compound  case  method  remark  Gibbs energy of the first transition state relative to the separated reactants (Si-O forms and H transfer, 25 °C) [kJ/mol]
the aqueous cleavage of the Si-O bond of Si(OSiH3)2F-OSiH3 (a cluster model of SiO2) by H2O2 (keeping its O-O bond)  3 further explicit waters, etchant at 1 mol/L, associative path  ωB97M-V/C-PCM//B3LYP-D4  this method missed its lab check; in ωB97M-V/SMD it lies below a neighboring minimum, so is no barrier from that side  60.9